Simulation summary

| Compound | Case | Method | Remark | Dissociation energy at 0 K [eV] |
|---|---|---|---|---|
| CCl⁺ → Cl⁺ + C (gas phase) | - | ωB97M-V//ωB97X-D3(BJ) | not checked against measurements | 8.38 |
| anion dissociation (SiCl$_2$I$_2$⁻ → SiClI$_2$⁻ + Cl, gas phase) | - | ωB97M-V//ωB97X-D3(BJ) | not checked against measurements | 2.73 |
| gas-phase dissociation BMe2(NCO)⁺ → BMe2 + NCO⁺ | - | ωB97M-V//ωB97X-D3(BJ) | not checked against measurements | 7.65 |
| gas-phase dissociation ZrMeCl3⁻ → ZrCl3⁻ + CH3 | - | ωB97M-V//ωB97X-D3(BJ) | not checked against measurements; a ground state's spin is unsure | 2.85 |
| Pd(PF$_3$)⁻ + PF$_3$ dissociation channel of gas-phase Pd(PF$_3$)$_2$⁻ | - | ωB97M-V//ωB97X-D3(BJ) | not checked against measurements | 1.32 |
| loss of I⁻ from gaseous LaI$_2$(OH)⁻ to give LaI(OH) | - | ωB97M-V//ωB97X-D3(BJ) | not checked against measurements | 2.23 |
| gas-phase dissociation Fe(C4H6)⁺ → Fe⁺ + 1,3-C4H6 | ligand: butadiene | ωB97M-V//ωB97X-D3(BJ) | not checked against measurements; a ground state's spin is unsure | 2.57 |
| the gas-phase dissociation SiMe(OEt)2⁺ → Si(OEt)2 + CH3⁺ | - | ωB97M-V//ωB97X-D3(BJ) | not checked against measurements | 5.69 |